With ωB97M-V/SMD//B3LYP-D4 with no outer waters, we obtain for [Ag(NO3)(H2O)3](aq) (distorted tetrahedral, singlet, ligand bound by 1 O; ligand, in any protonation state: nitrate) a Wiberg bond index (WBI) for Ag–O(ligand) of 0.07, a smallest Wiberg bond order among the Ag–OH2 bonds of 0.10 and a maximum Ag–OH₂ Wiberg bond index of 0.13.